Computed values

Within binary-encounter-Bethe (BEB) theory on Hartree-Fock orbitals with an ωB97M-V threshold, gaseous B(CF3) (name: (trifluoromethyl)boron) (remark: this method missed its lab check) is found to have a total electron-impact ionization cross section at the peak of 5.94 Å².
gaseous PbCl3 (name: lead trichloride) was studied in binary-encounter-Bethe (BEB) theory on Hartree-Fock orbitals with an ωB97M-V threshold (remark: this method missed its lab check; too low, as an outer core shell is left out), where its total electron-impact ionization cross section at the peak equals 12.7 Å².
gaseous ReBr3 (name: rhenium tribromide) was studied in binary-encounter-Bethe (BEB) theory on G0W0 levels//ωB97X-D3(BJ) (remark: not checked against measurements), where its total electron-impact ionization cross section at the peak equals 18.5 Å² and its electron energy at the ionization cross section maximum equals 62 eV.
gaseous Rh(hfac)(C2H4)2 (name: bis(ethylene)(hexafluoroacetylacetonato)rhodium) was studied in binary-encounter-Bethe (BEB) theory on G0W0 levels//ωB97X-D3(BJ) (remark: not checked against measurements), where its total electron-impact ionization cross section at the peak equals 36.1 Å² and its electron energy at the ionization cross section maximum equals 90 eV.
Within binary-encounter-Bethe (BEB) theory on G0W0 levels//ωB97X-D3(BJ), gaseous Fe(dmbd) (name: (2,3-dimethylbutadiene)iron) (remark: not checked against measurements) is found to have a total electron-impact ionization cross section at the peak of 21.1 Å² and an electron energy at the ionization cross section maximum of 76 eV.
Within binary-encounter-Bethe (BEB) theory on G0W0 levels//ωB97X-D3(BJ), gaseous TeMe(SiH3) (name: methyl(silyl)tellurium) (remark: this method missed its lab check) is found to have a total electron-impact ionization cross section at the peak of 13.9 Å².
gaseous Ti(NHtBu)(OMe)3 (name: (tert-butylamido)trimethoxotitanium) was studied in binary-encounter-Bethe (BEB) theory on Hartree-Fock orbitals with an ωB97M-V threshold (remark: not checked against measurements), where its total electron-impact ionization cross section at the peak equals 28.4 Å² and its electron energy at the ionization cross section maximum equals 82 eV.
Within binary-encounter-Bethe (BEB) theory on G0W0 levels//ωB97X-D3(BJ), gaseous SO (name: sulfur monoxide) (remark: this method missed its lab check) is found to have a total electron-impact ionization cross section at the peak of 4.68 Å².
Within binary-encounter-Bethe (BEB) theory on Hartree-Fock orbitals with an ωB97M-V threshold, gaseous GaMeCl2 (name: dichloro(methyl)gallium) (remark: this method missed its lab check) is found to have a total electron-impact ionization cross section at the peak of 11.6 Å².
Within binary-encounter-Bethe (BEB) theory on G0W0 levels//ωB97X-D3(BJ), gaseous ZrOBr (name: bromooxozirconium) (remark: not checked against measurements) is found to have a total electron-impact ionization cross section at the peak of 11.5 Å² and an electron energy at the ionization cross section maximum of 66 eV.
gaseous WF(OH) (name: fluoro(hydroxo)tungsten) was studied in binary-encounter-Bethe (BEB) theory on G0W0 levels//ωB97X-D3(BJ) (remark: not checked against measurements; a ground state's spin is unsure), where its total electron-impact ionization cross section at the peak equals 9.18 Å² and its electron energy at the ionization cross section maximum equals 76 eV.
Within binary-encounter-Bethe (BEB) theory on G0W0 levels//ωB97X-D3(BJ), gaseous Si(NMe2)3(OEt) (name: tris(dimethylamino)(ethoxy)silane) (remark: this method missed its lab check) is found to have a total electron-impact ionization cross section at the peak of 36.9 Å².
Within binary-encounter-Bethe (BEB) theory on G0W0 levels//ωB97X-D3(BJ), gaseous InMe2(SH) (name: dimethyl(sulfanyl)indium) (remark: this method missed its lab check) is found to have a total electron-impact ionization cross section at the peak of 15.4 Å².
gaseous SnCpCl3 (name: trichloro(cyclopentadienyl)tin) was studied in binary-encounter-Bethe (BEB) theory on G0W0 levels//ωB97X-D3(BJ) (remark: this method missed its lab check), where its total electron-impact ionization cross section at the peak equals 25.3 Å².
Within binary-encounter-Bethe (BEB) theory on Hartree-Fock orbitals with an ωB97M-V threshold, gaseous GaMe3(PMe3) (name: trimethyl(trimethylphosphine)gallium) (remark: this method missed its lab check) is found to have a total electron-impact ionization cross section at the peak of 24.6 Å².
gaseous W(OH)4 (name: tetrahydroxotungsten) was studied in binary-encounter-Bethe (BEB) theory on G0W0 levels//ωB97X-D3(BJ) (remark: not checked against measurements), where its total electron-impact ionization cross section at the peak equals 14.3 Å² and its electron energy at the ionization cross section maximum equals 82 eV.
gaseous SiCl3(NEtMe) (name: trichloro(ethylmethylamino)silane) was studied in binary-encounter-Bethe (BEB) theory on Hartree-Fock orbitals with an ωB97M-V threshold (remark: this method missed its lab check), where its total electron-impact ionization cross section at the peak equals 21.2 Å².
gaseous [ZnF2]2 (name: zinc difluoride dimer) was studied in binary-encounter-Bethe (BEB) theory on Hartree-Fock orbitals with an ωB97M-V threshold (remark: this method missed its lab check; its ionization threshold is unsure), where its total electron-impact ionization cross section at the peak equals 9.01 Å².
gaseous SiMe3(dmp) (name: (3-dimethylaminopropyl)trimethylsilane) was studied in binary-encounter-Bethe (BEB) theory on Hartree-Fock orbitals with an ωB97M-V threshold (remark: this method missed its lab check), where its total electron-impact ionization cross section at the peak equals 27.4 Å².
Within binary-encounter-Bethe (BEB) theory on G0W0 levels//ωB97X-D3(BJ), gaseous NbCl5(NCMe) (name: (acetonitrile)pentachloroniobium) (remark: not checked against measurements) is found to have a total electron-impact ionization cross section at the peak of 29.1 Å² and an electron energy at the ionization cross section maximum of 69 eV.
Within binary-encounter-Bethe (BEB) theory on Hartree-Fock orbitals with an ωB97M-V threshold, gaseous Fe(chd)(CO)3 (name: tricarbonyl(1,3-cyclohexadiene)iron) (remark: not checked against measurements; its ionization threshold is unsure) is found to have a total electron-impact ionization cross section at the peak of 23.2 Å² and an electron energy at the ionization cross section maximum of 90 eV.
gaseous InMe(OSiH3) (name: methyl(siloxo)indium) was studied in binary-encounter-Bethe (BEB) theory on G0W0 levels//ωB97X-D3(BJ) (remark: this method missed its lab check), where its total electron-impact ionization cross section at the peak equals 13.8 Å².
Within binary-encounter-Bethe (BEB) theory on G0W0 levels//ωB97X-D3(BJ), gaseous TaH5 (name: tantalum pentahydride) (remark: not checked against measurements) is found to have a total electron-impact ionization cross section at the peak of 7.82 Å² and an electron energy at the ionization cross section maximum of 62 eV.
Within binary-encounter-Bethe (BEB) theory on G0W0 levels//ωB97X-D3(BJ), gaseous SnMeCl2 (name: dichloro(methyl)tin) (remark: this method missed its lab check) is found to have a total electron-impact ionization cross section at the peak of 14.3 Å².
Within binary-encounter-Bethe (BEB) theory on Hartree-Fock orbitals with an ωB97M-V threshold, gaseous InHF2 (name: difluorohydridoindium) (remark: this method missed its lab check) is found to have a total electron-impact ionization cross section at the peak of 5.87 Å².
Within binary-encounter-Bethe (BEB) theory on G0W0 levels//ωB97X-D3(BJ), gaseous SiH2(NHtBu) (name: (tert-butylamido)dihydridosilicon) (remark: this method missed its lab check) is found to have a total electron-impact ionization cross section at the peak of 18.5 Å².
Within binary-encounter-Bethe (BEB) theory on Hartree-Fock orbitals with an ωB97M-V threshold, gaseous Ti(OMe)4(OMe2) (name: (dimethyl ether)tetramethoxotitanium) (remark: not checked against measurements) is found to have a total electron-impact ionization cross section at the peak of 27.4 Å² and an electron energy at the ionization cross section maximum of 86 eV.
Within binary-encounter-Bethe (BEB) theory on Hartree-Fock orbitals with an ωB97M-V threshold, gaseous YEt2(OH) (name: diethyl(hydroxo)yttrium) (remark: not checked against measurements) is found to have a total electron-impact ionization cross section at the peak of 17.9 Å² and an electron energy at the ionization cross section maximum of 74 eV.
gaseous GaCl2(NH2) (name: amidodichlorogallium) was studied in binary-encounter-Bethe (BEB) theory on Hartree-Fock orbitals with an ωB97M-V threshold (remark: this method missed its lab check), where its total electron-impact ionization cross section at the peak equals 11.0 Å².
gaseous Mg(EtCp)(OH) (name: (ethylcyclopentadienyl)(hydroxo)magnesium) was studied in binary-encounter-Bethe (BEB) theory on G0W0 levels//ωB97X-D3(BJ) (remark: this method missed its lab check), where its total electron-impact ionization cross section at the peak equals 22.3 Å².
gaseous SnMe3(NMe2) (name: (dimethylamido)trimethyltin) was studied in binary-encounter-Bethe (BEB) theory on Hartree-Fock orbitals with an ωB97M-V threshold (remark: this method missed its lab check), where its total electron-impact ionization cross section at the peak equals 20.8 Å².
Within binary-encounter-Bethe (BEB) theory on Hartree-Fock orbitals with an ωB97M-V threshold, gaseous GaMe2(PH3) (name: dimethyl(phosphine)gallium) (remark: this method missed its lab check) is found to have a total electron-impact ionization cross section at the peak of 14.5 Å².